YCrO3 (Pnma): calculated and measured properties

Density. Calculations give 5.66 g/cm³ with PBE, 5.78 g/cm³ with HSE06, 5.77 g/cm³ with r2SCAN+U+rVV10, 5.8 g/cm³ with r2SCAN+rVV10, 5.59 g/cm³ with PBE+U, 5.73 g/cm³ with r2SCAN+U and 5.75 g/cm³ with r2SCAN. Measurements give 5780 kg/m³, or 5.78 g/cm³.